Calculated properties

complex formation in aqueous solution according to [Cu(H2O)4]⁺ + C3H10N2 ⇄ [Cu(C3H10N2)(H2O)]⁺ + 3 H2O, ligand, in any protonation state: 1,3-diaminopropane by r²SCAN-D4/SMD//B3LYP-D4 with no outer waters (remark: the same calculation in ωB97M-V/SMD missed its lab check; the method's mean absolute error on like measurements is 8.8 log units) -> log10 of the binding constant at 25 °C 13.3
the aqueous equilibrium [La(H2O)9]³⁺ + C4H4O6²⁻ ⇌ [La(C4H4O6)(H2O)7]⁺ + 2 H2O, ligand, in any protonation state: L-tartrate by r²SCAN-D4/SMD//B3LYP-D4 with no outer waters (remark: the same calculation in ωB97M-V/SMD missed its lab check; the method's mean absolute error on like measurements is 8.8 log units) -> log10 of the binding constant at 25 °C 8.7
the aqueous equilibrium [Cu(NH3)4(H2O)2]²⁺ + NH3 ⇌ [Cu(NH3)5]²⁺ + 2 H2O by LC-ωPBE-D3(BJ)/SMD//B3LYP-D4 with no outer waters (remark: the same calculation in ωB97M-V/SMD missed its lab check; the method's mean absolute error on like measurements is 8.8 log units) -> log10 of the binding constant at 25 °C 3.9
the aqueous equilibrium [Co(H2O)6]²⁺ + H2PO2⁻ ⇌ [Co(H2PO2)(H2O)5]⁺ + H2O, ligand, in any protonation state: hypophosphite by PBE0-D3(BJ)/SMD//B3LYP-D4 with 12 explicit outer waters (remark: the same calculation in ωB97M-V/SMD missed its lab check; the method's mean absolute error on like measurements is 2.2 log units) -> log10 of the binding constant at 25 °C 4.0
ligand substitution [In(NO3)(H2O)5]²⁺ + NO3⁻ ⇄ [In(NO3)2(H2O)4]⁺ + H2O in aqueous medium, ligand, in any protonation state: nitrate by PBE0-D3(BJ)/SMD//B3LYP-D4 with 12 explicit outer waters (remark: the same calculation in ωB97M-V/SMD missed its lab check; the method's mean absolute error on like measurements is 2.2 log units) -> log10 of the binding constant at 25 °C 1.6
substitution equilibrium [TiCl(H2O)5]³⁺ + Cl⁻ ⇄ [TiCl2(H2O)4]²⁺ + H2O in aqueous medium by ωB97M-V/SMD//B3LYP-D4 with 12 explicit outer waters plus a DLPNO-CCSD(T) correction found without them (remark: the same calculation in ωB97M-V/SMD missed its lab check; the method's mean absolute error on like measurements is 2.3 log units) -> log10 of the binding constant at 25 °C -2.2
reaction [Fe(H2O)6]³⁺ + H2NSO3⁻ ⇌ [Fe(H2NSO3)(H2O)5]²⁺ + H2O in aqueous solution, ligand, in any protonation state: sulfamate by PBE0-D3(BJ)/SMD//B3LYP-D4 with no outer waters (remark: the same calculation in ωB97M-V/SMD missed its lab check; the method's mean absolute error on like measurements is 8.8 log units) -> log10 of the binding constant at 25 °C 6.5
reaction [Ga(H2O)6]³⁺ + C2F3O2⁻ ⇌ [Ga(C2F3O2)(H2O)5]²⁺ + H2O in aqueous solution, ligand, in any protonation state: trifluoroacetate by PBE0-D3(BJ)/SMD//B3LYP-D4 with 12 explicit outer waters (remark: the same calculation in ωB97M-V/SMD missed its lab check; the method's mean absolute error on like measurements is 2.2 log units) -> log10 of the binding constant at 25 °C 3.9
aqueous equilibrium [CeF5]²⁻ + F⁻ ⇌ [CeF6]³⁻ by PBE0-D3(BJ)/SMD//B3LYP-D4 with no outer waters (remark: the same calculation in ωB97M-V/SMD missed its lab check; the method's mean absolute error on like measurements is 8.8 log units) -> log10 of the binding constant at 25 °C 4.7
substitution equilibrium [Ga(H2O)6]³⁺ + Br⁻ ⇄ [GaBr(H2O)5]²⁺ + H2O in aqueous medium by r²SCAN-D4/SMD//B3LYP-D4 with 12 explicit outer waters (remark: the same calculation in ωB97M-V/SMD missed its lab check; the method's mean absolute error on like measurements is 1.9 log units) -> log10 of the binding constant at 25 °C -3.2
reaction of [Hg(H2O)6]²⁺ with CH2N5⁻ in water to give [Hg(CH3N5)(OH)(H2O)2]⁺ and 3 H2O, ligand, in any protonation state: 5-aminotetrazolate by ωB97M-V/SMD//B3LYP-D4 with 12 explicit outer waters plus a DLPNO-CCSD(T) correction found without them (remark: the same calculation in ωB97M-V/SMD missed its lab check; the method's mean absolute error on like measurements is 2.3 log units) -> log10 of the binding constant at 25 °C 10.6
reaction [Fe(H2O)6]³⁺ + H3SiO4⁻ ⇌ [Fe(H3SiO4)(H2O)5]²⁺ + H2O in aqueous solution, ligand, in any protonation state: silicate by ωB97M-V/SMD//B3LYP-D4 with no outer waters (remark: this method missed its lab check; the method's mean absolute error on like measurements is 8.1 log units) -> log10 of the binding constant at 25 °C 23.1, standard Gibbs energy of reaction at 25 °C -131.9 kJ/mol
reaction of [Ni(H2O)6]²⁺ with C9H6NO⁻ in water to give [Ni(C9H6NO)(H2O)4]⁺ and 2 H2O, ligand, in any protonation state: 8-hydroxyquinolinate by r²SCAN-D4/SMD//B3LYP-D4 with no outer waters (remark: the same calculation in ωB97M-V/SMD missed its lab check; the method's mean absolute error on like measurements is 8.8 log units) -> log10 of the binding constant at 25 °C 19.1
aqueous equilibrium [HfF5(H2O)2]⁻ + F⁻ ⇌ [HfF6]²⁻ + 2 H2O by r²SCAN-D4/SMD//B3LYP-D4 with no outer waters (remark: the same calculation in ωB97M-V/SMD missed its lab check; the method's mean absolute error on like measurements is 8.8 log units) -> log10 of the binding constant at 25 °C 20.3
reaction [Fe(H2O)6]³⁺ + NO2⁻ ⇌ [Fe(NO2)(H2O)5]²⁺ + H2O in aqueous solution, ligand, in any protonation state: nitrite by r²SCAN-D4/SMD//B3LYP-D4 with no outer waters (remark: the same calculation in ωB97M-V/SMD missed its lab check; the method's mean absolute error on like measurements is 8.8 log units) -> log10 of the binding constant at 25 °C 11.0
aqueous equilibrium [Mg(H2O)6]²⁺ + C2H4O7P2⁴⁻ ⇌ [Mg(C2H4O7P2)(H2O)4]²⁻ + 2 H2O, ligand, in any protonation state: 1-hydroxyethane-1,1-diphosphonate by PBE0-D3(BJ)/SMD//B3LYP-D4 with no outer waters (remark: the same calculation in ωB97M-V/SMD missed its lab check; the method's mean absolute error on like measurements is 8.8 log units) -> log10 of the binding constant at 25 °C 27.1
formation of [Sc(NO3)(H2O)5]²⁺ and 2 H2O from [Sc(H2O)7]³⁺ and NO3⁻ in aqueous solution, ligand, in any protonation state: nitrate by ωB97M-V/C-PCM//B3LYP-D4 with no outer waters (remark: the same calculation in ωB97M-V/SMD missed its lab check) -> log10 of the binding constant at 25 °C 12.4
the aqueous equilibrium [Ru(H2O)6]³⁺ + C4H4O6²⁻ ⇌ [Ru(C4H4O6)(H2O)4]⁺ + 2 H2O, ligand, in any protonation state: L-tartrate by ωB97M-V/SMD//B3LYP-D4 with no outer waters (remark: this method missed its lab check; the method's mean absolute error on like measurements is 8.1 log units) -> log10 of the binding constant at 25 °C 24.3, standard Gibbs energy of reaction at 25 °C -138.5 kJ/mol
the aqueous equilibrium [CrCl5(H2O)]²⁻ + Cl⁻ ⇌ [CrCl6]³⁻ + H2O by PBE0-D3(BJ)/SMD//B3LYP-D4 with no outer waters (remark: the same calculation in ωB97M-V/SMD missed its lab check; the method's mean absolute error on like measurements is 8.8 log units) -> log10 of the binding constant at 25 °C -4.4
the aqueous equilibrium [In(H2O)6]³⁺ + C7H4O3²⁻ ⇌ [In(C7H5O3)(OH)(H2O)4]⁺ + H2O, ligand, in any protonation state: salicylate by PBE0-D3(BJ)/SMD//B3LYP-D4 with 12 explicit outer waters (remark: the same calculation in ωB97M-V/SMD missed its lab check; the method's mean absolute error on like measurements is 2.2 log units) -> log10 of the binding constant at 25 °C 15.6
the aqueous equilibrium [Pb(H2O)6]²⁺ + SO4²⁻ ⇌ [Pb(SO4)(H2O)3] + 3 H2O, ligand, in any protonation state: sulfate by LC-ωPBE-D3(BJ)/SMD//B3LYP-D4 with no outer waters (remark: the same calculation in ωB97M-V/SMD missed its lab check; the method's mean absolute error on like measurements is 8.8 log units) -> log10 of the binding constant at 25 °C 12.2
conversion of [Hg(NH3)3(H2O)2]²⁺ to [Hg(NH3)4]²⁺ in water with uptake of one NH3 and loss of 2 H2O by r²SCAN-D4/SMD//B3LYP-D4 with no outer waters (remark: the same calculation in ωB97M-V/SMD missed its lab check; the method's mean absolute error on like measurements is 8.8 log units) -> log10 of the binding constant at 25 °C 4.0
the aqueous equilibrium [Co(H2O)6]²⁺ + C2H2N3⁻ ⇌ [Co(C2H2N3)(H2O)5]⁺ + H2O, ligand, in any protonation state: 1,2,4-triazole by PBE0-D3(BJ)/SMD//B3LYP-D4 with no outer waters (remark: the same calculation in ωB97M-V/SMD missed its lab check; the method's mean absolute error on like measurements is 8.8 log units) -> log10 of the binding constant at 25 °C 10.5
aqueous complexation of the [Ag(H2O)4]⁺ cation by the C2H4NO2⁻ anion to produce [Ag(C2H4NO2)(H2O)2] + 2 H2O, ligand, in any protonation state: glycinate by r²SCAN-D4/SMD//B3LYP-D4 with 12 explicit outer waters (remark: the same calculation in ωB97M-V/SMD missed its lab check; the method's mean absolute error on like measurements is 1.9 log units) -> log10 of the binding constant at 25 °C 2.5
reaction [Ru(H2O)6]²⁺ + C3H4N2 ⇌ [Ru(C3H4N2)(H2O)5]²⁺ + H2O in aqueous solution, ligand, in any protonation state: pyrazole by ωB97M-V/SMD//B3LYP-D4 with 12 explicit outer waters (remark: this method missed its lab check; the method's mean absolute error on like measurements is 1.8 log units; a structure keeps a stray imaginary mode) -> log10 of the binding constant at 25 °C 8.9, standard Gibbs energy of reaction at 25 °C -50.6 kJ/mol
aqueous-phase reaction of [Mn(HO2)(H2O)5]⁺ with HO2⁻ giving [Mn(HO2)2(H2O)4] + H2O, ligand, in any protonation state: peroxide by ωB97M-V/C-PCM//B3LYP-D4 with no outer waters (remark: the same calculation in ωB97M-V/SMD missed its lab check) -> log10 of the binding constant at 25 °C 12.1
the aqueous equilibrium [Ga(H2O)6]³⁺ + CH4N2O ⇌ [Ga(CH4N2O)(H2O)5]³⁺ + H2O, ligand, in any protonation state: urea by ωB97M-V/SMD//B3LYP-D4 with 12 explicit outer waters plus a DLPNO-CCSD(T) correction found without them (remark: the same calculation in ωB97M-V/SMD missed its lab check; the method's mean absolute error on like measurements is 2.3 log units) -> log10 of the binding constant at 25 °C -0.8
aqueous complexation reaction [Au(H2O)4]3+ + C6H5N3 = [Au(C6H5N3)(H2O)3]3+ + H2O, ligand, in any protonation state: benzotriazole by ωB97M-V/SMD//B3LYP-D4 with 12 explicit outer waters (remark: this method missed its lab check; the method's mean absolute error on like measurements is 1.8 log units) -> log10 of the binding constant at 25 °C 6.6, standard Gibbs energy of reaction at 25 °C -37.9 kJ/mol
reaction [Pd(NH3)2(H2O)2]²⁺ + NH3 ⇌ [Pd(NH3)3(H2O)]²⁺ + H2O in aqueous solution by ωB97M-V/SMD//B3LYP-D4 with 12 explicit outer waters (remark: this method missed its lab check; the method's mean absolute error on like measurements is 1.8 log units) -> log10 of the binding constant at 25 °C 10.1, standard Gibbs energy of reaction at 25 °C -57.9 kJ/mol
aqueous equilibrium [TaF6]⁻ + F⁻ ⇌ [TaF7]²⁻ by PBE0-D3(BJ)/SMD//B3LYP-D4 with 12 explicit outer waters (remark: the same calculation in ωB97M-V/SMD missed its lab check; the method's mean absolute error on like measurements is 2.2 log units) -> log10 of the binding constant at 25 °C -0.3
H2O/Cl⁻ ligand exchange in water ([RhCl5(H2O)]²⁻ → [RhCl6]³⁻) by ωB97M-V/C-PCM//B3LYP-D4 with no outer waters (remark: the same calculation in ωB97M-V/SMD missed its lab check) -> log10 of the binding constant at 25 °C -0.4
the aqueous equilibrium [Co(H2O)6]²⁺ + CO3²⁻ ⇌ [Co(CO3)(H2O)4] + 2 H2O, ligand, in any protonation state: carbonate by PBE0-D3(BJ)/SMD//B3LYP-D4 with no outer waters (remark: the same calculation in ωB97M-V/SMD missed its lab check; the method's mean absolute error on like measurements is 8.8 log units) -> log10 of the binding constant at 25 °C 16.7